First-principles data

- Y4Ru3Ni, (100) film, slab thickness ca. 7 Å, Miller indices {110} in the underlying cubic lattice, Co substitution at the outermost Ni positions: GGA-PBEsol ⟨dNN⟩ 2.816 angstrom, thickness between the outermost atoms 4.901 angstrom, distance from a substituent to the closest unsubstituted atom of the slab 2.714 angstrom
- LaTeSe2O (P4/nmm), (100) facet, 8.2 Å thick: r²SCAN ⟨dNN⟩ 2.505 angstrom, height difference between the highest and lowest nuclei in the film 6.917 angstrom, shortest interatomic distance d_min 2.283 angstrom